Relaxed structures from a DFT study of Co on Al's site in InAl3P4 (P-43m)

They can include metastable forms and reference structures, such as a clean host or a free molecule. Learned potentials proposed many of the starting structures, and made any amorphous part.

A periodic cell (Al17CoIn6P24, charge +3, net moment 1 μB), relaxed in HSE06:
48
Lattice="-5.5794 -5.5794 5.5794 -5.5794 5.5794 5.5794 -5.5794 0 -11.1589" pbc="T T T"
P -7.041 -1.448 -9.685
P -7.095 1.558 -7.126
P -9.722 -1.458 -7.013
P -9.754 4.174 -6.971
Al -8.334 -2.753 -5.592
In -5.513 0.065 -5.642
Al -8.406 2.828 -5.565
In -11.157 -0.059 -5.523
P -6.992 -1.399 -4.188
P -9.714 1.45 -4.126
P -9.654 -4.013 -4.021
P -12.668 -1.546 -4.022
Co -11.165 -2.803 -2.785
Al -8.33 0.005 -2.84
Al -2.787 -0.02 -2.792
Al -11.16 2.786 -2.79
Al -5.575 2.781 -2.799
Al -13.992 0 -2.74
P -9.655 -1.55 -1.558
P -7 -4.106 -1.482
P -4.105 -1.465 -1.458
P -12.611 1.452 -1.456
P -7.035 1.466 -1.462
P -9.699 4.129 -1.474
In -11.164 -0.055 -0.061
Al -8.315 -2.812 0.007
In -5.592 -0.032 -0.032
Al -8.376 2.779 -0.006
In -0.062 0.062 0.059
P -9.68 -4.099 1.448
P -12.596 -1.454 1.436
P -9.694 1.407 1.414
P -7.021 -1.449 1.458
P -4.159 1.474 1.486
P -7.048 4.116 1.454
Al -11.128 2.794 2.736
Al -5.585 -2.797 2.797
Al -13.909 -0.032 2.812
Al -8.37 -0.028 2.792
Al -2.832 -0.034 2.767
Al -5.623 2.793 2.841
P -7.06 -4.097 4.132
P -9.719 -1.453 4.12
P -7.05 1.407 4.17
Al -8.424 -2.81 5.572
In -11.146 -0.027 5.602
Al -8.366 2.776 5.591
P -9.706 1.462 7.046

A periodic cell (Al17CoIn6P24, net moment 4 μB), relaxed in HSE06 with forces of up to 0.12 eV/Å left:
48
Lattice="-5.5794 -5.5794 5.5794 -5.5794 5.5794 5.5794 -5.5794 0 -11.1589" pbc="T T T"
P -7.039 -1.446 -9.697
P -7.054 1.501 -7.074
P -9.706 -1.459 -7.023
P -9.721 4.144 -7.011
Al -8.358 -2.79 -5.579
In -5.575 0.035 -5.616
Al -8.384 2.791 -5.576
In -11.162 -5.542 -5.544
In -11.171 -0.037 -5.547
P -9.693 -4.072 -4.076
P -12.633 -1.499 -4.072
P -7.022 -1.434 -4.147
P -9.715 1.447 -4.125
Co -11.165 -2.797 -2.786
Al -8.362 0.003 -2.8
Al -2.791 0.001 -2.79
Al -11.161 2.792 -2.789
Al -5.58 2.787 -2.797
P -7.02 -4.125 -1.459
P -9.687 -1.505 -1.511
P -4.121 -1.464 -1.462
P -12.608 1.448 -1.455
P -7.033 1.455 -1.458
P -9.7 4.133 -1.463
Al -8.358 -2.792 -0.009
In -11.147 -0.038 -0.038
In -5.58 -0.007 -0.005
Al -8.373 2.787 -0.005
P -9.698 -4.12 1.447
P -12.612 -1.456 1.444
P -9.703 1.435 1.437
P -7.034 -1.458 1.456
P -4.141 1.454 1.46
P -7.041 4.116 1.461
Al -5.583 -2.791 2.797
Al -13.937 0.007 2.785
Al -8.371 -0.006 2.79
Al -2.803 0.006 2.793
Al -11.156 2.788 2.768
Al -5.586 2.789 2.81
P -7.043 -4.12 4.133
P -9.707 -1.46 4.123
P -7.04 1.437 4.143
Al -8.382 -2.791 5.589
In -11.158 -0.007 5.583
Al -8.369 2.788 5.586
P -9.708 1.455 7.039
Al -8.379 0.002 8.38

A periodic cell (Al17CoIn6P24, charge +2, net moment 2 μB), relaxed in HSE06:
48
Lattice="-5.5794 -5.5794 5.5794 -5.5794 5.5794 5.5794 -5.5794 0 -11.1589" pbc="T T T"
P -7.06 -1.437 -9.671
P -7.116 1.595 -7.144
P -9.715 -1.461 -7.015
P -9.77 4.191 -6.957
In -5.498 0.087 -5.672
Al -8.305 -2.736 -5.606
Al -8.437 2.843 -5.552
In -11.156 -0.076 -5.513
P -6.971 -1.389 -4.202
P -9.729 1.441 -4.122
P -9.63 -3.981 -4.004
P -12.691 -1.573 -3.979
Al -8.315 0.024 -2.863
Co -11.161 -2.811 -2.789
Al -2.789 -0.01 -2.791
Al -11.164 2.804 -2.789
Al -5.573 2.784 -2.79
Al -14.004 0.025 -2.718
P -9.628 -1.578 -1.598
P -6.96 -4.129 -1.464
P -4.108 -1.475 -1.468
P -12.595 1.442 -1.451
P -7.039 1.448 -1.476
P -9.682 4.138 -1.49
In -11.163 -0.079 -0.068
Al -8.296 -2.839 -0.007
In -5.595 -0.026 -0.033
Al -8.363 2.782 -0.014
P -9.684 -4.099 1.441
P -12.61 -1.46 1.437
P -7.031 -1.46 1.443
P -9.687 1.393 1.398
P -4.203 1.447 1.465
P -7.046 4.106 1.468
Al -11.12 2.788 2.734
Al -5.591 -2.797 2.786
Al -13.879 0.007 2.824
Al -8.373 -0.035 2.789
Al -2.86 0.009 2.758
Al -5.622 2.787 2.847
P -7.059 -4.096 4.141
P -9.708 -1.466 4.135
P -7.055 1.388 4.181
Al -8.443 -2.837 5.592
In -11.144 -0.026 5.605
Al -8.375 2.779 5.593
In -5.663 -5.493 5.664
P -9.703 1.447 7.053

A periodic cell (Al17CoIn6P24, charge +2), relaxed in HSE06:
48
Lattice="-5.5794 -5.5794 5.5794 -5.5794 5.5794 5.5794 -5.5794 0 -11.1589" pbc="T T T"
P -7.075 1.54 -7.112
P -9.751 4.172 -6.973
In -5.519 0.062 -5.652
Al -8.339 -2.752 -5.589
Al -8.404 2.826 -5.57
In -11.218 -5.516 -5.512
In -11.165 -0.051 -5.525
P -6.99 -1.409 -4.186
P -9.714 1.447 -4.123
P -9.672 -4.034 -4.037
P -12.657 -1.543 -4.026
Co -11.163 -2.792 -2.787
Al -8.329 0.005 -2.84
Al -2.789 -0.002 -2.793
Al -11.165 2.792 -2.79
Al -13.989 0.005 -2.741
P -9.663 -1.548 -1.556
P -6.987 -4.114 -1.473
P -4.11 -1.464 -1.467
P -12.61 1.447 -1.45
P -7.031 1.457 -1.469
P -9.689 4.123 -1.478
In -11.154 -0.054 -0.055
Al -8.32 -2.822 0.001
In -5.591 -0.03 -0.03
Al -8.357 2.788 -0.009
P -9.691 -4.108 1.446
P -12.604 -1.456 1.437
P -9.687 1.417 1.407
P -7.032 -1.451 1.454
P -1.474 -1.45 1.475
P -4.176 1.465 1.478
P -7.042 4.118 1.468
Al -11.129 2.791 2.736
Al -11.151 -2.791 2.782
Al -5.589 -2.796 2.794
Al -13.908 -0.008 2.812
Al -8.373 -0.015 2.789
Al -2.833 -0.01 2.77
Al -5.617 2.793 2.847
P -7.053 -4.107 4.135
P -9.706 -1.456 4.126
P -4.144 -1.458 4.143
P -7.054 1.411 4.171
Al -8.419 -2.821 5.58
In -11.149 -0.025 5.6
Al -8.38 2.78 5.59
P -9.711 1.451 7.046

A periodic cell (Al17CoIn6P24, charge +1, net moment 3 μB), relaxed in HSE06:
48
Lattice="-5.5794 -5.5794 5.5794 -5.5794 5.5794 5.5794 -5.5794 0 -11.1589" pbc="T T T"
P -7.043 -1.432 -9.692
P -7.102 1.571 -7.091
P -9.689 -1.455 -7.025
Al -8.314 -2.774 -5.609
In -5.533 0.076 -5.645
In -11.187 -5.512 -5.53
In -11.151 -0.077 -5.528
Al -8.429 2.83 -5.547
P -6.998 -1.41 -4.177
P -9.666 -4.03 -4.096
P -9.726 1.432 -4.113
P -12.675 -1.564 -4.049
Co -11.151 -2.802 -2.787
Al -8.352 -0.009 -2.817
Al -2.789 -0.009 -2.792
Al -11.161 2.805 -2.791
Al -5.59 2.787 -2.791
Al -13.973 -0.008 -2.736
P -7 -4.113 -1.456
P -9.671 -1.536 -1.498
P -4.116 -1.466 -1.458
P -12.583 1.435 -1.461
P -7.044 1.443 -1.468
P -9.692 4.149 -1.481
Al -8.327 -2.803 0.014
In -11.146 -0.058 -0.035
In -5.594 -0.019 -0.018
Al -8.368 2.79 -0.013
P -9.694 1.424 1.421
P -4.174 1.456 1.448
P -9.694 -4.108 1.455
P -7.026 -1.457 1.462
P -12.621 -1.45 1.45
P -7.037 4.112 1.46
Al -5.572 -2.791 2.788
Al -13.919 0.034 2.797
Al -8.374 -0.015 2.79
Al -2.828 0.024 2.755
Al -11.133 2.791 2.757
Al -5.613 2.773 2.825
P -7.039 -4.116 4.12
P -9.711 -1.463 4.124
P -7.048 1.401 4.18
P -4.179 4.152 4.165
Al -8.416 -2.828 5.56
In -11.152 -0.01 5.587
Al -8.376 2.785 5.598
P -9.694 1.433 7.053

A periodic cell (Al17CoIn6P24, charge +2), relaxed in DD-RSH-CAM:
48
Lattice="-5.5794 -5.5794 5.5794 -5.5794 5.5794 5.5794 -5.5794 0 -11.1589" pbc="T T T"
P -7.085 1.51 -7.139
Al -8.361 -2.739 -5.588
In -5.518 0.048 -5.634
Al -8.385 2.846 -5.573
In -11.176 -0.04 -5.534
P -7.033 -1.407 -4.158
P -9.72 1.472 -4.148
P -9.68 -4.042 -3.992
P -12.615 -1.534 -3.961
Al -8.353 0.056 -2.853
Co -11.166 -2.827 -2.762
Al -2.791 -0.007 -2.791
Al -11.159 2.806 -2.788
Al -5.567 2.787 -2.775
Al -13.96 0.05 -2.734
P -9.696 -1.529 -1.612
P -6.988 -4.133 -1.471
P -4.122 -1.469 -1.476
P -7.036 1.452 -1.456
P -9.686 4.117 -1.466
P -15.293 -1.403 -1.423
P -12.608 1.478 -1.433
In -11.148 -0.037 -0.054
Al -8.351 -2.83 -0.041
In -5.59 -0.03 -0.021
In -0.061 0.052 0.047
Al -8.36 2.78 0.008
P -9.692 -4.104 1.448
P -12.586 -1.456 1.443
P -7.061 -1.471 1.429
P -9.692 1.413 1.423
P -1.471 -1.459 1.469
P -4.173 1.45 1.47
P -7.037 4.115 1.471
Al -11.135 2.785 2.745
Al -5.594 -2.799 2.77
Al -13.903 -0.019 2.82
Al -8.369 -0.021 2.788
Al -2.843 -0.026 2.755
Al -5.609 2.788 2.834
P -7.049 -4.102 4.13
P -9.675 -1.473 4.145
P -4.159 -1.461 4.137
P -7.05 1.416 4.156
Al -8.384 -2.825 5.62
In -11.144 -0.028 5.594
Al -8.378 2.783 5.572
P -9.7 1.451 7.034

A periodic cell (Al17CoIn6P24, charge +2), relaxed in DD-RSH-CAM:
48
Lattice="-5.5794 -5.5794 5.5794 -5.5794 5.5794 5.5794 -5.5794 0 -11.1589" pbc="T T T"
P -7.057 -1.449 -9.677
P -7.152 1.471 -7.04
Al -8.315 -2.771 -5.603
In -5.517 0.043 -5.637
Al -8.427 2.809 -5.554
In -11.16 -0.047 -5.534
P -6.997 -1.421 -4.166
P -9.597 -4.099 -4.111
P -9.725 1.445 -4.102
Co -11.163 -2.786 -2.789
Al -8.312 0.02 -2.82
Al -2.787 -0.005 -2.793
Al -11.163 2.797 -2.788
P -6.998 -4.114 -1.473
P -9.589 -1.474 -1.481
P -4.102 -1.464 -1.462
P -12.599 1.444 -1.474
P -7.014 1.482 -1.468
P -9.681 4.128 -1.485
Al -8.305 -2.807 0.014
In -11.158 -0.046 -0.046
In -5.591 -0.025 -0.03
Al -8.364 2.791 -0.015
In -0.057 0.046 0.054
P -9.677 -4.112 1.44
P -12.595 -1.477 1.432
P -9.681 1.43 1.423
P -7.019 -1.444 1.468
P -4.159 1.469 1.479
P -7.048 4.118 1.461
Al -11.138 -2.794 2.767
Al -5.604 -2.797 2.808
Al -13.888 -0.027 2.794
Al -8.372 -0.019 2.791
Al -2.853 -0.035 2.785
Al -11.133 2.79 2.753
Al -5.62 2.791 2.828
P -7.065 -4.111 4.14
P -4.15 -1.482 4.15
P -9.723 -1.449 4.11
P -7.061 1.425 4.16
P -4.166 4.155 4.165
Al -8.433 -2.803 5.56
In -11.15 -0.015 5.598
Al -8.376 2.783 5.6
P -7.154 -1.472 7.061
P -9.727 1.477 7.052
Al -8.429 0.018 8.399

A periodic cell (Al17CoIn6P24, charge +1, net moment 1 μB), relaxed in DD-RSH-CAM:
48
Lattice="-5.5794 -5.5794 5.5794 -5.5794 5.5794 5.5794 -5.5794 0 -11.1589" pbc="T T T"
In -5.624 0.044 -11.111
P -7.055 -1.443 -9.679
P -9.718 -1.472 -7.008
P -7.144 1.469 -7.034
P -9.738 4.146 -6.995
Al -8.317 -2.784 -5.605
In -5.532 0.044 -5.631
In -11.172 -0.046 -5.54
Al -8.425 2.799 -5.55
P -7.003 -1.43 -4.167
P -9.605 -4.107 -4.116
P -9.734 1.436 -4.109
Co -11.163 -2.794 -2.788
Al -8.314 0.028 -2.825
Al -2.79 -0.006 -2.79
Al -11.161 2.802 -2.791
P -6.994 -4.122 -1.472
P -9.589 -1.463 -1.481
P -4.118 -1.469 -1.469
P -12.589 1.441 -1.471
P -7.013 1.463 -1.465
P -9.685 4.133 -1.481
Al -8.309 -2.811 0.002
In -11.149 -0.043 -0.043
In -5.581 -0.014 -0.01
Al -8.355 2.795 -0.019
P -9.68 -4.111 1.443
P -12.6 -1.469 1.43
P -9.675 1.433 1.423
P -7.024 -1.457 1.463
P -4.168 1.46 1.471
P -7.04 4.114 1.467
Al -11.149 -2.795 2.771
Al -5.596 -2.792 2.808
Al -13.891 -0.009 2.792
Al -8.371 -0.019 2.79
Al -2.851 -0.009 2.785
Al -11.134 2.787 2.752
Al -5.612 2.786 2.827
P -7.06 -4.109 4.138
P -9.717 -1.462 4.112
P -7.066 1.432 4.161
Al -8.43 -2.807 5.578
In -11.155 -0.013 5.585
Al -8.385 2.795 5.601
P -9.73 1.465 7.047
P -7.152 -1.463 7.066
Al -8.426 0.03 8.403

A periodic cell (Al17CoIn6P24, net moment 2 μB), relaxed in DD-RSH-CAM with forces of up to 0.10 eV/Å left:
48
Lattice="-5.5794 -5.5794 5.5794 -5.5794 5.5794 5.5794 -5.5794 0 -11.1589" pbc="T T T"
P -9.702 -1.48 -7.021
P -7.131 1.457 -7.036
In -11.151 -5.563 -5.565
Al -8.339 -2.816 -5.587
In -5.548 0.029 -5.617
Al -8.41 2.801 -5.563
In -11.144 -0.047 -5.539
P -9.652 -4.135 -4.151
P -7.027 -1.432 -4.143
P -9.714 1.445 -4.101
Co -11.119 -2.793 -2.786
Al -5.571 -2.777 -2.799
Al -8.35 0.008 -2.77
Al -2.789 0 -2.792
Al -11.167 2.795 -2.788
P -7.026 -4.113 -1.464
P -4.117 -1.458 -1.456
P -12.595 1.443 -1.466
P -7.024 1.475 -1.458
P -9.688 4.132 -1.48
P -9.645 -1.441 -1.439
Al -8.344 -2.767 0
In -11.125 -0.012 -0.011
In -5.595 -0.012 -0.011
Al -8.368 2.799 -0.004
P -9.687 -4.114 1.445
P -12.602 -1.465 1.439
P -7.029 -1.451 1.476
P -1.463 -1.449 1.459
P -4.154 1.443 1.451
P -9.697 1.467 1.459
P -7.034 4.12 1.462
Al -11.158 -2.793 2.772
Al -5.595 -2.791 2.803
Al -13.923 0.009 2.758
Al -8.373 0.004 2.793
Al -2.83 -0.015 2.774
Al -5.592 2.774 2.8
P -7.048 -4.126 4.131
P -9.713 -1.455 4.11
P -4.153 4.117 4.128
P -7.038 1.43 4.157
Al -8.414 -2.81 5.564
In -11.16 0.003 5.575
Al -8.372 2.791 5.593
P -7.132 -1.474 7.044
P -9.715 1.464 7.046
Al -8.404 0.009 8.393

A periodic cell (Al17CoIn6P24, charge -1, net moment 3 μB), relaxed in DD-RSH-CAM:
48
Lattice="-5.5794 -5.5794 5.5794 -5.5794 5.5794 5.5794 -5.5794 0 -11.1589" pbc="T T T"
Al -8.383 -0.008 -8.335
P -9.706 -1.481 -7.015
P -7.081 1.432 -7.019
Al -8.357 -2.826 -5.569
In -5.61 0.002 -5.593
Al -8.383 2.758 -5.585
P -9.667 -4.145 -4.137
P -7.031 -1.467 -4.109
P -9.716 1.45 -4.112
Co -11.164 -2.79 -2.788
Al -5.588 -2.795 -2.775
Al -8.364 0.003 -2.772
Al -2.792 0.003 -2.788
Al -11.158 2.795 -2.791
P -12.603 1.454 -1.47
P -7.02 1.476 -1.464
P -9.696 4.132 -1.458
P -7.049 -4.13 -1.449
P -4.129 -1.451 -1.448
P -9.66 -1.434 -1.444
Al -8.371 -2.761 -0.001
In -16.708 0.001 0.011
In -11.141 -0.017 -0.019
In -5.59 0.005 0.009
Al -8.372 2.792 -0.005
P -9.694 -4.136 1.44
P -12.61 -1.477 1.438
P -7.034 4.133 1.447
P -7.036 -1.456 1.478
P -1.463 -1.446 1.459
P -9.713 1.467 1.458
P -4.114 1.453 1.45
Al -11.148 -2.791 2.762
Al -5.592 -2.787 2.818
Al -13.94 -0.006 2.754
Al -8.37 0.019 2.79
Al -5.58 2.785 2.774
P -7.045 -4.135 4.139
P -9.705 -1.458 4.099
P -7.032 1.47 4.125
P -4.13 4.107 4.106
Al -8.369 -2.761 5.58
In -11.148 0.005 5.568
In -5.6 -0.018 5.593
Al -8.372 2.794 5.589
P -7.082 -1.433 7.022
P -9.721 1.475 7.048
Al -8.376 0.002 8.354

A periodic cell (Al17CoIn6P24, charge -2, net moment 2 μB), relaxed in DD-RSH-CAM:
48
Lattice="-5.5794 -5.5794 5.5794 -5.5794 5.5794 5.5794 -5.5794 0 -11.1589" pbc="T T T"
P -7.038 -1.433 -9.691
Al -8.382 0.006 -8.312
P -9.714 -1.478 -7.01
P -7.082 1.453 -7.029
Al -8.363 -2.838 -5.563
In -5.631 0.018 -5.605
Al -8.378 2.741 -5.593
In -11.197 -0.041 -5.531
P -9.662 -4.124 -4.128
P -12.614 -1.482 -4.09
P -7.039 -1.46 -4.111
P -9.715 1.448 -4.106
Co -11.162 -2.891 -2.791
Al -5.592 -2.786 -2.786
Al -2.792 0.018 -2.789
Al -11.161 2.782 -2.79
Al -8.392 -0.021 -2.746
P -7.043 -4.122 -1.453
P -9.702 -1.485 -1.492
P -4.124 -1.449 -1.452
P -12.606 1.448 -1.472
P -7.029 1.479 -1.462
P -9.703 4.144 -1.468
In -11.12 -0.042 -0.054
Al -8.389 -2.732 -0.026
In -16.687 0.018 0.023
In -5.588 0.013 0.006
Al -8.383 2.806 -0.01
P -9.697 -4.126 1.435
P -12.605 -1.474 1.43
P -7.036 -1.45 1.476
P -9.717 1.469 1.453
P -4.12 1.458 1.455
P -7.037 4.133 1.453
Al -13.94 0.007 2.733
Al -11.153 -2.786 2.762
Al -5.59 -2.787 2.817
Al -8.371 0.028 2.79
Al -5.572 2.794 2.787
P -7.046 -4.126 4.146
P -9.705 -1.453 4.104
P -7.026 1.47 4.127
P -4.121 4.117 4.111
Al -8.351 -2.732 5.608
In -11.152 0.013 5.57
Al -8.359 2.805 5.592
P -9.713 1.477 7.043
Al -8.347 -0.021 8.326

A periodic cell (Al17CoIn6P24, charge -2, net moment 2 μB), relaxed in DD-RSH-CAM:
48
Lattice="-5.5794 -5.5794 5.5794 -5.5794 5.5794 5.5794 -5.5794 0 -11.1589" pbc="T T T"
Al -8.386 0.003 -8.345
P -9.702 -1.472 -7.013
P -7.08 1.435 -7.017
In -11.14 -5.569 -5.569
Al -8.351 -2.837 -5.575
In -5.595 0.008 -5.594
Al -8.392 2.742 -5.58
P -9.666 -4.142 -4.136
P -7.03 -1.461 -4.12
P -9.718 1.437 -4.104
Co -11.164 -2.793 -2.789
Al -5.59 -2.783 -2.781
Al -8.348 0.008 -2.763
Al -2.792 -0.008 -2.789
Al -11.163 2.778 -2.789
P -4.121 -1.455 -1.454
P -12.606 1.438 -1.47
P -7.01 1.481 -1.459
P -9.696 4.127 -1.463
P -7.036 -4.129 -1.446
P -9.655 -1.437 -1.445
Al -8.364 -2.758 -0.003
In -11.13 -0.008 -0.01
In -5.59 -0.022 0.003
Al -8.372 2.8 -0.008
P -9.691 -4.13 1.442
P -12.617 -1.468 1.43
P -4.126 1.451 1.446
P -7.033 -1.459 1.484
P -1.464 -1.449 1.46
P -9.704 1.471 1.465
P -7.042 4.127 1.456
Al -11.155 -2.779 2.754
Al -5.588 -2.781 2.825
Al -13.934 0.002 2.765
Al -8.372 0 2.791
Al -5.573 2.795 2.781
P -7.05 -4.131 4.139
P -9.71 -1.462 4.098
P -7.039 1.472 4.115
P -4.129 4.116 4.117
Al -8.376 -2.759 5.584
In -11.152 -0.022 5.575
In -5.606 -0.005 5.583
Al -8.368 2.798 5.59
P -7.083 -1.433 7.019
P -9.731 1.48 7.039
Al -8.391 0.009 8.342

A periodic cell (Al17CoIn6P24, charge +4, net moment 2 μB), relaxed in DD-RSH-CAM:
48
Lattice="-5.5794 -5.5794 5.5794 -5.5794 5.5794 5.5794 -5.5794 0 -11.1589" pbc="T T T"
P -7.16 1.498 -7.053
P -9.709 -1.451 -6.985
In -5.514 0.074 -5.658
Al -8.294 -2.754 -5.597
Al -8.438 2.813 -5.556
In -11.186 -5.513 -5.518
In -11.181 -0.068 -5.515
P -6.963 -1.395 -4.181
P -9.559 -4.074 -4.084
P -9.733 1.453 -4.111
Al -8.331 -0.008 -2.854
Co -11.167 -2.813 -2.801
Al -2.779 -0.012 -2.798
Al -11.161 2.798 -2.791
Al -5.571 2.772 -2.8
P -6.992 -4.096 -1.5
P -9.605 -1.485 -1.509
P -4.105 -1.472 -1.464
P -12.606 1.457 -1.476
P -7.066 1.453 -1.463
P -9.686 4.13 -1.468
In -11.177 -0.065 -0.052
In -5.548 -0.009 -0.062
Al -8.308 -2.8 -0.036
Al -8.373 2.789 -0.003
P -12.597 -1.488 1.436
P -9.69 1.42 1.409
P -9.653 -4.08 1.461
P -7.06 -1.48 1.521
P -1.466 -1.431 1.462
P -4.187 1.451 1.508
P -7.054 4.124 1.463
Al -11.121 2.792 2.726
Al -5.518 -2.785 2.824
Al -13.883 -0.062 2.803
Al -8.403 -0.006 2.817
Al -2.833 -0.042 2.786
Al -5.636 2.792 2.838
P -7.072 -4.076 4.112
P -9.742 -1.458 4.118
P -7.057 1.421 4.169
P -4.181 4.164 4.167
Al -8.453 -2.815 5.567
In -11.155 -0.027 5.611
Al -8.358 2.784 5.597
P -9.708 1.478 7.041
P -7.168 -1.505 7.073
Al -8.424 -0.005 8.408

A periodic cell (Al17CoIn6P24, charge -4), relaxed in DD-RSH-CAM:
48
Lattice="-5.5794 -5.5794 5.5794 -5.5794 5.5794 5.5794 -5.5794 0 -11.1589" pbc="T T T"
P -7.023 -1.432 -9.691
Al -8.391 0.02 -8.336
P -7.071 1.469 -7.058
P -9.69 -1.484 -7.013
P -9.696 4.117 -7.036
In -11.108 -5.536 -5.557
Al -8.345 -2.876 -5.57
In -5.609 0.049 -5.625
Al -8.377 2.702 -5.595
P -9.662 -4.111 -4.112
P -12.595 -1.502 -4.083
P -7.019 -1.457 -4.141
P -9.715 1.424 -4.107
Co -11.157 -2.896 -2.8
Al -5.584 -2.782 -2.813
Al -2.783 -0.021 -2.794
Al -11.153 2.752 -2.795
Al -8.36 -0.023 -2.743
P -7.009 -4.129 -1.451
P -9.701 -1.506 -1.518
P -4.112 -1.469 -1.469
P -12.597 1.424 -1.482
P -7.014 1.47 -1.455
P -9.696 4.147 -1.487
In -11.095 -0.045 -0.056
Al -8.377 -2.731 -0.041
In -5.583 -0.05 -0.006
Al -8.383 2.817 -0.028
P -9.681 -4.124 1.437
P -12.606 -1.478 1.413
P -9.694 1.458 1.441
P -4.134 1.453 1.435
P -7.028 -1.471 1.478
P -7.039 4.114 1.456
Al -11.161 -2.784 2.748
Al -13.913 0.024 2.737
Al -5.564 -2.781 2.813
Al -8.361 -0.019 2.785
Al -5.563 2.803 2.794
P -7.042 -4.123 4.129
P -9.7 -1.473 4.09
P -7.028 1.461 4.123
Al -8.346 -2.727 5.606
In -11.14 -0.051 5.571
In -5.621 -0.048 5.608
Al -8.341 2.821 5.591
P -9.708 1.47 7.018
Al -8.363 -0.027 8.304

A periodic cell (Al17CoIn6P24, charge -4, net moment 2 μB), relaxed in DD-RSH-CAM:
48
Lattice="-5.5794 -5.5794 5.5794 -5.5794 5.5794 5.5794 -5.5794 0 -11.1589" pbc="T T T"
P -7.027 -1.448 -9.699
P -9.681 -1.479 -7.018
P -7.075 1.425 -7.021
Al -8.337 -2.849 -5.584
In -5.582 0.007 -5.596
Al -8.386 2.729 -5.584
P -9.657 -4.152 -4.149
P -7.025 -1.468 -4.127
P -9.714 1.423 -4.11
Co -11.156 -2.815 -2.796
Al -8.339 0.002 -2.767
Al -2.783 -0.018 -2.796
Al -11.153 2.762 -2.796
P -4.107 -1.471 -1.462
P -9.65 -1.446 -1.455
P -12.596 1.424 -1.48
P -7.005 1.473 -1.46
P -9.693 4.128 -1.478
P -7.023 -4.131 -1.446
Al -8.356 -2.763 -0.009
In -16.714 0.004 -0.008
In -11.116 -0.014 -0.017
In -5.581 -0.034 -0.008
Al -8.375 2.792 -0.021
P -9.678 -4.13 1.441
P -12.617 -1.473 1.419
P -4.123 1.45 1.432
P -7.039 4.113 1.447
P -7.021 -1.474 1.482
P -9.691 1.465 1.461
Al -11.157 -2.791 2.744
Al -5.569 -2.79 2.818
Al -13.919 0.003 2.765
Al -8.361 -0.01 2.784
Al -2.806 0 2.796
Al -11.159 2.785 2.788
Al -5.567 2.789 2.775
P -7.046 -4.129 4.124
P -9.703 -1.478 4.082
P -7.032 1.468 4.104
P -4.112 4.107 4.11
Al -8.368 -2.761 5.574
In -11.139 -0.035 5.568
In -5.599 -0.017 5.57
Al -8.348 2.795 5.586
P -7.068 -1.442 7.013
P -9.719 1.473 7.024
Al -8.383 0 8.329

A periodic cell (Al17CoIn6P24, charge -3, net moment 1 μB), relaxed in DD-RSH-CAM:
48
Lattice="-5.5794 -5.5794 5.5794 -5.5794 5.5794 5.5794 -5.5794 0 -11.1589" pbc="T T T"
P -7.038 -1.444 -9.694
Al -8.379 0 -8.338
P -9.702 -1.475 -7.017
P -7.076 1.441 -7.018
Al -8.356 -2.82 -5.569
In -5.606 0.007 -5.597
Al -8.386 2.759 -5.587
P -9.668 -4.136 -4.138
P -7.033 -1.46 -4.108
P -9.715 1.452 -4.113
Co -11.163 -2.793 -2.789
Al -5.582 -2.795 -2.78
Al -8.374 0 -2.768
Al -2.792 0.006 -2.789
Al -11.162 2.783 -2.79
P -7.043 -4.126 -1.452
P -4.122 -1.456 -1.453
P -12.608 1.452 -1.464
P -7.027 1.469 -1.462
P -9.701 4.132 -1.467
P -9.661 -1.449 -1.439
Al -8.364 -2.768 0.006
In -16.709 0.007 0.012
In -11.136 -0.02 -0.021
In -5.587 0 0.003
Al -8.374 2.795 -0.009
P -9.702 -4.128 1.447
P -12.618 -1.471 1.436
P -7.03 -1.455 1.481
P -9.707 1.466 1.455
P -4.12 1.454 1.454
P -7.039 4.128 1.453
Al -11.159 -2.788 2.769
Al -5.585 -2.79 2.811
Al -13.942 0.001 2.759
Al -8.37 0.018 2.791
Al -5.583 2.784 2.781
P -7.042 -4.129 4.134
P -9.709 -1.459 4.098
P -7.034 1.467 4.128
P -4.125 4.116 4.106
Al -8.377 -2.768 5.576
In -11.152 0 5.571
In -5.599 -0.019 5.596
Al -8.367 2.794 5.592
P -7.078 -1.445 7.016
P -9.718 1.468 7.043
Al -8.367 0.001 8.346

A periodic cell (Al17CoIn6P24, charge +3, net moment 1 μB), relaxed in DD-RSH-CAM:
48
Lattice="-5.5794 -5.5794 5.5794 -5.5794 5.5794 5.5794 -5.5794 0 -11.1589" pbc="T T T"
In -5.626 0.05 -11.095
P -7.05 -1.449 -9.683
P -7.162 1.475 -7.053
P -9.728 -1.482 -6.999
Al -8.309 -2.772 -5.599
In -5.505 0.047 -5.635
Al -8.434 2.804 -5.557
In -11.162 -0.05 -5.533
P -6.992 -1.408 -4.17
P -9.579 -4.089 -4.084
P -9.728 1.445 -4.105
Co -11.165 -2.797 -2.783
Al -8.309 0.016 -2.824
Al -2.779 -0.009 -2.793
Al -11.161 2.793 -2.79
P -6.998 -4.09 -1.478
P -9.584 -1.471 -1.481
P -4.098 -1.454 -1.463
P -12.613 1.45 -1.486
P -7.012 1.489 -1.464
P -9.684 4.124 -1.48
In -11.162 -0.049 -0.057
Al -8.303 -2.799 0.023
In -5.598 -0.031 -0.039
Al -8.362 2.791 -0.013
P -12.598 -1.478 1.42
P -9.683 1.435 1.414
P -9.671 -4.105 1.451
P -7.013 -1.433 1.48
P -4.144 1.486 1.5
P -7.046 4.118 1.464
Al -11.122 2.799 2.742
Al -11.145 -2.795 2.758
Al -5.603 -2.79 2.815
Al -13.881 -0.053 2.801
Al -2.85 -0.061 2.786
Al -8.381 -0.02 2.788
Al -5.632 2.786 2.841
P -7.055 -4.109 4.135
P -9.729 -1.45 4.098
P -7.077 1.424 4.165
P -4.176 4.154 4.171
Al -8.437 -2.809 5.537
In -11.148 -0.037 5.596
Al -8.375 2.79 5.599
P -9.731 1.491 7.047
P -7.167 -1.488 7.06
Al -8.442 -0.004 8.395
